Computed values

Tl3ClBr2 (space group P-6m2), -2.4% biaxial strain in the (0001) plane
functional: PBE
strain perpendicular to the (0001) plane: 2.159 %

Hf4AlN3 (space group P6_3/mmc), +0.5% biaxial strain in the (0001) plane
functional: PBEsol
strain perpendicular to the (0001) plane: -0.400 %

ordered In1.5Ga0.5S3 (space group R3), -3% biaxial strain in the (0001) plane
functional: r²SCAN
strain perpendicular to the (0001) plane: 2.494 %

MnCoSn2O6 (space group R3), -1.5% biaxial strain in the (0001) plane
functional: PBE
remark: not the ground state
strain perpendicular to the (0001) plane: 1.599 %

MoSTe (space group R3m), +2.4% biaxial strain in the (0001) plane
functional: PBE+D3(BJ)
strain perpendicular to the (0001) plane: -1.495 %

rhombohedral LaAlO3 (space group R-3c), +1% biaxial strain in the (0001) plane
functional: LDA
strain perpendicular to the (0001) plane: -0.466 %

TiPS3 (space group R-3), -1% biaxial strain in the (0001) plane
functional: PBE+D3(BJ)
strain perpendicular to the (0001) plane: 0.870 %

MgZn2O3 (space group P3m1), +0.75% biaxial strain in the (0001) plane
functional: r²SCAN
strain perpendicular to the (0001) plane: -0.835 %

RhPt (space group R-3m), -0.8% biaxial strain in the (0001) plane
functional: PBEsol
strain perpendicular to the (0001) plane: 0.686 %

HfZr2Nb2O10 (space group R-3m), +2% biaxial strain in the (0001) plane
functional: PBE
strain perpendicular to the (0001) plane: -2.719 %

ordered Ge0.125Si0.875 (space group R3m), -1.5% biaxial strain in the (0001) plane
functional: LDA
strain perpendicular to the (0001) plane: 0.693 %

LiMg2Mn3O8 (space group R3m), -3.6% biaxial strain in the (0001) plane
functional: PBEsol
strain perpendicular to the (0001) plane: 2.520 %

CdGa2SnO6 (space group P-3m1), +1% biaxial strain in the (0001) plane
functional: PBE+D3(BJ)
strain perpendicular to the (0001) plane: -2.445 %

RuIr (space group P-6m2), -1% biaxial strain in the (0001) plane
functional: PBEsol
strain perpendicular to the (0001) plane: 0.561 %

In6GaTe6Se (space group R3m), +1% biaxial strain in the (0001) plane
functional: PBEsol
strain perpendicular to the (0001) plane: -1.189 %

ordered VS1.5Se0.5 (space group P-6m2), +3% biaxial strain in the (0001) plane
functional: PBE+D3(BJ)
strain perpendicular to the (0001) plane: -1.373 %

ZrWMo2N4 (space group P-3m1), +1.2% biaxial strain in the (0001) plane
functional: PBE
strain perpendicular to the (0001) plane: -0.624 %

TiOF (space group R-3m), -0.5% biaxial strain in the (0001) plane
functional: PBEsol
strain perpendicular to the (0001) plane: 0.813 %

MnSnN2 (space group P3m1), -1.5% biaxial strain in the (0001) plane
functional: rev-vdW-DF2
strain perpendicular to the (0001) plane: 0.402 %

ScVC2 (space group R-3m), +0.75% biaxial strain in the (0001) plane
functional: PBE
strain perpendicular to the (0001) plane: -0.500 %

CePbAl2O6 (space group R32), -2.4% biaxial strain in the (0001) plane
functional: PBE
strain perpendicular to the (0001) plane: 1.319 %

ordered Zn0.5Cd0.5Se (space group P3m1), +3.6% biaxial strain in the (0001) plane
functional: PBE
strain perpendicular to the (0001) plane: -2.387 %

GaBP2 (space group P3m1), +1.6% biaxial strain in the (0001) plane
functional: PBEsol
strain perpendicular to the (0001) plane: -0.406 %

Ge2InGaTe5 (space group P3m1), +1.5% biaxial strain in the (0001) plane
functional: rev-vdW-DF2
strain perpendicular to the (0001) plane: -1.825 %

K4CrPtF12 (space group R-3m), +1% biaxial strain in the (0001) plane
functional: PBE
strain perpendicular to the (0001) plane: -0.908 %

Pd3Ni3GeSi2 (space group P-6), +1.6% biaxial strain in the (0001) plane
functional: PBEsol
strain perpendicular to the (0001) plane: -2.336 %

RuCoNi2Al4 (space group R-3m), +1.6% biaxial strain in the (0001) plane
functional: PBE
strain perpendicular to the (0001) plane: -0.796 %

TiWTaC3 (space group P3m1), -1.5% biaxial strain in the (0001) plane
functional: PBEsol
strain perpendicular to the (0001) plane: 1.262 %

ordered In1.5Al1.5N2As (space group P3m1), -0.75% biaxial strain in the (0001) plane
functional: r²SCAN
strain perpendicular to the (0001) plane: 0.517 %

H4NF Ih, +1% biaxial strain in the (0001) plane
functional: LDA
strain perpendicular to the (0001) plane: -1.378 %

CaMgTe2 (space group P3m1), +3.6% biaxial strain in the (0001) plane
functional: PBEsol
strain perpendicular to the (0001) plane: -5.729 %

ZrSnS3Se (space group P3m1), -1.2% biaxial strain in the (0001) plane
functional: PBE+D3(BJ)
strain perpendicular to the (0001) plane: 0.608 %